| compound | system | method | remark | result |
|---|---|---|---|---|
| Ru (0001), bare | reaction [C2H5O]* + Hf(MeCp)2Me(OMe) → Me* + [C2H5O]Hf(MeCp)2(OMe) (Hf(MeCp)2Me(OMe) = methoxo(methyl)bis(methylcyclopentadienyl)hafnium) at a full inhibitor layer of ethanol (bound by EtOH → C2H5O* + ½ H2; 5.7 per nm²), less one molecule per cell,, 1.57 nm² periodic slab, gas held at 10 Pa | transition-state theory on rev-vdW-DF2//r2SCAN+rVV10 | not checked against measurements; an unconfirmed saddle; the separated products may be too high; with estimated vibrations | log10 of the net turnover frequency in s⁻¹ at 150 °C, neglecting competing reactions -15.6; log10 of the net turnover frequency in s⁻¹ at 250 °C, neglecting competing reactions -13.5; log10 of the net turnover frequency in s⁻¹ at 350 °C, neglecting competing reactions -12.0 |
| W (110), bare | reaction Mo(NtBu)2(NMe2)2 → Mo(NtBu)(NMe2)2* + NtBu* (Mo(NtBu)2(NMe2)2 = bis(tert-butylimido)bis(dimethylamido)molybdenum) at a full inhibitor layer of butanethiol (bound by BuSH → C4H9* + S* + ½ H2; 2.7 per nm²), 1.48 nm² periodic slab, gas held at 10 Pa | transition-state theory on optB88-vdW//r2SCAN+rVV10 | not checked against measurements; from a constrained structure, not a true saddle; the inhibitors move aside, over an unknown barrier; the product can fall back, so it assumes a further step that takes 1 s; with estimated vibrations | log10 of the net turnover frequency in s⁻¹ at 150 °C, neglecting competing reactions -27.0; log10 of the net turnover frequency in s⁻¹ at 250 °C, neglecting competing reactions -25.6; log10 of the net turnover frequency in s⁻¹ at 350 °C, neglecting competing reactions -24.6 |
| Cu (111), bare | reaction HfCp(NMe2)3 → Hf(C5H5)(NMe2)2* + NMe2* (HfCp(NMe2)3 = (cyclopentadienyl)tris(dimethylamido)hafnium) at a full inhibitor layer of hexanethiol (bound by HexSH → C6H13S* + ½ H2; 6.1 per nm²), 1.48 nm² periodic slab, gas held at 10 Pa | transition-state theory on optB88-vdW//r2SCAN+rVV10 | not checked against measurements; a surface atom is drawn up, over an unknown barrier; from a constrained structure, not a true saddle; its electronic state is in doubt; the final products' energy is unknown; with estimated vibrations | log10 of the net turnover frequency in s⁻¹ at 150 °C, neglecting competing reactions -43.3; log10 of the net turnover frequency in s⁻¹ at 250 °C, neglecting competing reactions -36.1; log10 of the net turnover frequency in s⁻¹ at 350 °C, neglecting competing reactions -31.1 |
| bare TiN(100) | reaction WCl5 → WCl4* + Cl* at a full inhibitor layer of acetylacetone (enol) (bound by Hacac → C5H7O2* + ½ H2; 3.4 per nm²), less one molecule per cell,, 1.78 nm² cell, gas at 10 Pa | transition-state theory on rev-vdW-DF2//r2SCAN+rVV10 | not checked against measurements; from a constrained structure, not a true saddle; its electronic state is in doubt; with estimated vibrations | log10 of the net turnover frequency in s⁻¹ at 250 °C, neglecting competing reactions 4.1; log10 of the net turnover frequency in s⁻¹ at 400 °C, neglecting competing reactions 4.0; log10 of the net turnover frequency in s⁻¹ at 550 °C, neglecting competing reactions 4.0 |
| NH₂/NH-terminated amorphous Si₃N₄ (4.3 NH₂/nm², 4.3 NH/nm²) | reaction N-H* + Ru(tmm)(CO)3 → N-Ru(CO)3(tmm·H)* (Ru(tmm)(CO)3 = tricarbonyl(trimethylenemethane)ruthenium) at a full inhibitor layer of benzenethiol (bound by PhSH + NH2* → C6H5S* + NH3; 3.4 per nm²), less one molecule per cell,, 1.16 nm² periodic slab, gas held at 10 Pa | transition-state theory on optB88-vdW//r2SCAN+rVV10 | not checked against measurements; its edge-sharing tetrahedra may be unusually reactive; one patch of a glass that a learned potential made; the product can fall back, so it assumes a further step that takes 1 s; the slab has a lower form; with estimated vibrations | log10 of the net turnover frequency in s⁻¹ at 150 °C, neglecting competing reactions -13.0; log10 of the net turnover frequency in s⁻¹ at 250 °C, neglecting competing reactions -13.1; log10 of the net turnover frequency in s⁻¹ at 350 °C, neglecting competing reactions -13.2 |
| a-Al₂O₃ with a surface OH coverage of 7.2 per nm² | reaction O-H* + MoO2Cl2 → O-MoO2Cl* + HCl at a full inhibitor layer of CF3C2H4SH (bound by CF3C2H4SH + OH* → C3H4SF3* + H2O; 2.7 per nm²), 1.11 nm² periodic slab, gas held at 10 Pa | transition-state theory on r2SCAN+rVV10 | not checked against measurements; an unconfirmed saddle; one patch of a glass that a learned potential made; the separated products may be too high; the slab has a lower form; with estimated vibrations | log10 of the net turnover frequency in s⁻¹ at 250 °C, neglecting competing reactions -0.3; log10 of the net turnover frequency in s⁻¹ at 400 °C, neglecting competing reactions -0.3; log10 of the net turnover frequency in s⁻¹ at 550 °C, neglecting competing reactions -0.2 |
| noncrystalline SiO₂ with a surface Si-CH₃ concentration of 4.1 per nm² | reaction HfCl4 → HfCl3* + Cl* (opening one of the surface's Si-O bonds), 1.45 nm² periodic slab, gas held at 10 Pa | transition-state theory on ωB97M-V//r2SCAN+rVV10 | r2SCAN+rVV10 missed its lab check on sticking probabilities; an unconfirmed saddle; may include the release of crowding strain; one patch of a glass that a learned potential made; the slab may have a lower form; with estimated vibrations | log10 of the net turnover frequency in s⁻¹ at 150 °C, neglecting competing reactions -11.8; log10 of the net turnover frequency in s⁻¹ at 250 °C, neglecting competing reactions -9.5; log10 of the net turnover frequency in s⁻¹ at 350 °C, neglecting competing reactions -7.9; log10 of the net turnover frequency in s⁻¹ at 450 °C, neglecting competing reactions -6.7 |
| a-HfO₂ with a surface OH coverage of 6.7 per nm² | reaction [C5H13O2Si]* + Hf(NEtMe)4 → NEtMe* + [C5H13O2Si]Hf(NEtMe)3* (Hf(NEtMe)4 = tetrakis(ethylmethylamido)hafnium) at a full inhibitor layer of trimethoxy(propyl)silane (bound by Si(nPr)(OMe)3 + H* → SiC5H13O2* + CH4O; 2.5 per nm²), 1.19 nm² periodic slab, gas held at 10 Pa | transition-state theory on rev-vdW-DF2//r2SCAN+rVV10 | not checked against measurements; from a constrained structure, not a true saddle; one patch of a glass that a learned potential made; the final products' energy is unknown; with estimated vibrations | log10 of the net turnover frequency in s⁻¹ at 150 °C, neglecting competing reactions -33.3; log10 of the net turnover frequency in s⁻¹ at 250 °C, neglecting competing reactions -28.3; log10 of the net turnover frequency in s⁻¹ at 350 °C, neglecting competing reactions -24.9 |
| hydroxylated m-ZrO₂(-111) with 4.5 × 10¹⁴ bridging OH/cm² | reaction O-H* + MoO2Cl2 → O-MoO2Cl* + HCl at a full inhibitor layer of ethanol (bound by EtOH + OH* → C2H5O* + H2O; 4.5 per nm²), less one molecule per cell,, 1.33 nm² periodic slab, gas held at 10 Pa | transition-state theory on HSE06-D3(BJ)//r2SCAN+rVV10 | not checked against measurements; a higher saddle may lie on the way; an unconfirmed saddle; the separated products may be too high; with estimated vibrations | log10 of the net turnover frequency in s⁻¹ at 250 °C, neglecting competing reactions 4.2; log10 of the net turnover frequency in s⁻¹ at 400 °C, neglecting competing reactions 4.2; log10 of the net turnover frequency in s⁻¹ at 550 °C, neglecting competing reactions 4.1 |
| amorphous WO₃ with 4.1 OH/nm² (model of the native oxide on W) | reaction O-H* + Ru(EtCp)2 → O-Ru(EtCp)* + EtCpH (Ru(EtCp)2 = bis(ethylcyclopentadienyl)ruthenium), 1.46 nm² periodic slab, gas held at 10 Pa | transition-state theory on rev-vdW-DF2//r2SCAN+rVV10 | this method missed its lab check on sticking probabilities; a lower path may exist; one patch of a glass that a learned potential made | log10 of the net turnover frequency in s⁻¹ at 150 °C, neglecting competing reactions -6.0; log10 of the net turnover frequency in s⁻¹ at 250 °C, neglecting competing reactions -4.0; log10 of the net turnover frequency in s⁻¹ at 350 °C, neglecting competing reactions -2.7; log10 of the net turnover frequency in s⁻¹ at 450 °C, neglecting competing reactions -2.0 |
| a-TiO₂ with a surface OH coverage of 4.1 per nm² | reaction O-H* + Ru(tmm)(CO)3 → O-Ru(CO)3(tmm·H)* (Ru(tmm)(CO)3 = tricarbonyl(trimethylenemethane)ruthenium) at a full inhibitor layer of 3-hexyne (bound by hexyne + H* → C6H11*; 2.7 per nm²), less one molecule per cell,, 1.46 nm² periodic slab, gas held at 10 Pa | transition-state theory on r2SCAN+rVV10 | not checked against measurements; one patch of a glass that a learned potential made; the product can fall back, so it assumes a further step that takes 1 s; with estimated vibrations | log10 of the net turnover frequency in s⁻¹ at 150 °C, neglecting competing reactions -6.9; log10 of the net turnover frequency in s⁻¹ at 250 °C, neglecting competing reactions -7.8; log10 of the net turnover frequency in s⁻¹ at 350 °C, neglecting competing reactions -8.8 |
| a-Ta₂O₅ with a surface OH coverage of 4.7 per nm² | reaction O-H* + Hf(OiPr)4 → O-Hf(OiPr)3* + iPrOH (Hf(OiPr)4 = tetraisopropoxohafnium), 1.27 nm² periodic slab, gas held at 10 Pa | transition-state theory on optB88-vdW//r2SCAN+rVV10 | r2SCAN+rVV10 missed its lab check on sticking probabilities; an upper limit; no saddle was found; one patch of a glass that a learned potential made; the adsorbed molecule has a nearly broken bond; the path is probably at a poor site; the slab has a lower form | log10 of the net turnover frequency in s⁻¹ at 150 °C, neglecting competing reactions 4.1; log10 of the net turnover frequency in s⁻¹ at 250 °C, neglecting competing reactions 4.1; log10 of the net turnover frequency in s⁻¹ at 350 °C, neglecting competing reactions 4.0; log10 of the net turnover frequency in s⁻¹ at 450 °C, neglecting competing reactions 4.0 |